Compound, Space group, Method, Remark, Result
rhombohedral Sc6PuO12, "R-3, #148", r2SCAN+U, -, average Sc Bader charge 2.11 e; average Pu Bader charge 2.70 e; average O Bader charge -1.28 e
C8H8Cl2CoN4S2, C2/c, DFT-HSE06, -, calculated min. direct gap 3.23 eV
tetragonal Sc4FeRu, "P4/mmm, #123", DFT-r2SCAN, -, largest sphere-integrated spin magnetic moment 1.86 μ_B
BiSe2, P1, r2SCAN+rVV10, -, energy above the convex hull 104 meV per atom; atomisation energy per atom 2.91 eV per atom; volumetric mass density 6.67 g/cm³; formation energy E_f calculated with spin–orbit coupling (SOC) -0.186 eV per atom
orthorhombic CeCo2GeN, "Cmcm, #63", DFT-r2SCAN, -, electron occupation of the 4s subshell per germanium atom 1.4; Ge 4s-band center vs. EF (occupied states) -9.42 eV; electron occupation of the 4p subshell per germanium atom 3.0; Ge 4p-band center vs. EF (occupied states) -3.54 eV; electron occupation of the 2p subshell per nitrogen atom 4.0; N 2p-band center vs. EF (occupied states) -4.56 eV
monoclinic Y8Se3S4, "C2/m, #12", DFT-r2SCAN, -, minimum yttrium–sulfur bond distance d_min 2.68 Å; minimum yttrium–selenium bond distance d_min 2.80 Å
Na2LiRhO4, P2/m, DFT-r2SCAN, -, mean atomic spin moment of rhodium including its induced spin density 2 μ_B
tetragonal Sc2MgFe, "P4/mmm, #123", DFT-r2SCAN, -, Sc local moment -0.32 μ_B; Fe local moment 2.20 μ_B
monoclinic PbHfGeO5, "C2/c, #15", DFT-r2SCAN, -, electron m* at 6° relative to the a–b plane normal 0.69 m_0; effective electron mass at 6° to the a direction 1.1 m_0; electron effective mass me* along the b direction 5.1 m_0
orthorhombic BaCu2Zn5, "Immm, #71", DFT-r2SCAN, -, elastic stiffness C11 74.0 GPa; elastic stiffness C12 47.9 GPa; elastic stiffness C13 27.8 GPa; elastic stiffness C22 111 GPa; elastic stiffness C23 29.8 GPa; elastic stiffness C33 61.8 GPa
BaDy2CoO5, Immm, DFT-HSE06, 4f levels left out, calculated band gap Eg 3.18 eV
V3Ru3Si2, R3m, DFT-r2SCAN, -, calculated band gap Eg 0.00 eV
Th2PuP3, Immm, DFT-r2SCAN, -, Drude plasma energy ħΩ_p 2.18 eV; r.m.s. Fermi speed 3.30 ×10⁵ m/s; ρ·λ 36.7 ×10⁻¹⁶ Ω m²; minimum plasma energy ħω_p 2.03 eV; largest intraband plasma frequency 2.44 eV; product of resistivity and electron mean free path along the most favourable axis 30.5 ×10⁻¹⁶ Ω m²
Ni3Al2, P4/mmm, DFT-r2SCAN, -, electron occupation of the 3d subshell per nickel atom 8.9; Ni 3d-band center vs. EF (occupied states) -2.18 eV; electron occupation of the 3p subshell per aluminum atom 2.4; Al 3p-band center vs. EF (occupied states) -4.53 eV
Pd2Pt5Al, Pbam, DFT-r2SCAN, -, minimum platinum–aluminum bond distance d_min 2.69 Å; minimum palladium–platinum bond distance d_min 2.71 Å
orthorhombic Mn6FeRu, "Cmmm, #65", DFT-r2SCAN, -, electric field gradient (EFG) Vzz at iron nuclei -7.16 ×10²¹ V/m²; quadrupole asymmetry parameter for iron 0.02; electric field gradient (EFG) Vzz at ruthenium nuclei -0.33 ×10²¹ V/m²; quadrupole asymmetry parameter for ruthenium 0.75; magnitude of CQ(Ru) 3.67 MHz; highest NQR transition frequency for Ru 1.01 MHz
triclinic C14H14CdCl2N2O, "P-1, #2", r2SCAN+rVV10 shifted to the HSE06 gap, -, RI at 589 nm (vibration direction 26° from a) 1.61; principal index of refraction at λ = 589 nm with vibration direction 45° from c 1.91; refractive index for 589 nm light polarised at an angle of 38° to the b-axis 2.46
tetragonal Ti4MoC4, "I4/m, #87", DFT-r2SCAN, -, average Ti Bader charge 1.67 e; average Mo Bader charge 0.74 e; average C Bader charge -1.85 e
Ba3Au4Ge2, C2/m, DFT-r2SCAN, -, elastic stiffness C46 -1.4 GPa
tetragonal FeRh4ZnAl2, "P4/mmm, #123", DFT-r2SCAN, -, ⟨V_Bader⟩(Fe) 9.9 Å^3; ⟨V_Bader⟩(Rh) 18.8 Å^3; ⟨V_Bader⟩(Zn) 10.3 Å^3; ⟨V_Bader⟩(Al) 5.4 Å^3
FrSr2Ta3O10, P4/mmm, DFT-r2SCAN, -, V/N 15.1 Å³/atom
Mg2Rh3Ge, P-3m1, DFT-r2SCAN, -, average Mg Bader charge 1.60 e; average Rh Bader charge -1.14 e; average Ge Bader charge 0.22 e
trigonal NiInGaF6, "P312, #149", r2SCAN+U shifted to the HSE06 gap, -, long-wavelength index of refraction 1.61; high-frequency dielectric constant ε∞ 2.60; index of refraction at 589 nm 1.65; long-wavelength birefringence 0.016; double refraction for 589 nm light 0.022; Abbe number Vd 25
orthorhombic Y3RhPt2Al2Sn, "Amm2, #38", DFT-r2SCAN, -, average imaginary part of the interband relative permittivity (800–2500 nm) 26
tetragonal Mg2Pd9Cu, "P4/mmm, #123", DFT-r2SCAN, -, calculated band gap Eg 0.00 eV
rhombohedral Pd4Pt2Ag, "R-3m, #166", DFT-r2SCAN, -, average imaginary part of the interband relative permittivity (800–2500 nm) 46
monoclinic BaAgVTe3, "P2_1/m, #11", DFT-HSE06, -, calculated min. direct gap 0.75 eV
orthorhombic YFeAl2, "Cmcm, #63", DFT-r2SCAN, -, total magnetic moment per atom 0.53 μ_B/atom
tetragonal Sr2Pd4CuSn3, "P-4m2, #115", DFT-r2SCAN, -, ε1 at 633 nm -7.8; ε″(633 nm) 8.3
monoclinic TbHP4O12, "P2_1/c, #14", DFT-r2SCAN, -, ratio of bulk modulus to shear modulus 1.25; longitudinal speed of sound 4.76 km s⁻¹; transverse sound velocity 2.96 km s⁻¹; Debye velocity 3.27 km s⁻¹; Debye characteristic temperature 415 K; κ_min 1.1 W/m·K
orthorhombic CuSbTe, "Pnma, #62", r2SCAN+rVV10, -, ratio of bulk modulus to shear modulus 2.36; longitudinal speed of sound 3.72 km s⁻¹; transverse sound velocity 1.94 km s⁻¹; Debye velocity 2.17 km s⁻¹; Debye characteristic temperature 213 K; κ_min 0.46 W/m·K
hexagonal CaLaPd4Ga2, "P-6m2, #187", DFT-r2SCAN, -, electron occupation of the 5d subshell per lanthanum atom 2.0; La 5d-band center vs. EF (occupied states) -2.56 eV; electron occupation of the 4f subshell per lanthanum atom 0.2; La 4f-band center vs. EF (occupied states) -2.41 eV; electron occupation of the 4d subshell per palladium atom 9.3; Pd 4d-band center vs. EF (occupied states) -3.27 eV